Calculated properties

Crystal  Symmetry  Theory  Result
ZnIr<sub>5</sub>Sc<sub>2</sub>B<sub>2</sub>  P4/mbm  r2SCAN meta-GGA  mean Sc Bader volume 9.3 Å^3; mean Ir Bader volume 18.2 Å^3; mean Zn Bader volume 10.2 Å^3; mean B Bader volume 6.4 Å^3
PtMoZr<sub>2</sub>  P4/mmm  r2SCAN meta-GGA  Zr 4d PDOS at E<sub>F</sub> (states/eV/Zr atom) 0.46; Mo 4d PDOS at E<sub>F</sub> (states/eV/Mo atom) 1.09; Pt 5d PDOS at E<sub>F</sub> (states/eV/Pt atom) 0.15